Computed values

Compound & System & Theory & Weiss constant θ from force-theorem J$_{ij}$ [K] & Magnon bandwidth W (force theorem) [meV] & D$_{sw}$ (magnetic force theorem) [meV Å²] \\
\hline
CsCl-type CoFe & transition: Curie & PBE force theorem & 1948 & 1023 & 512 \\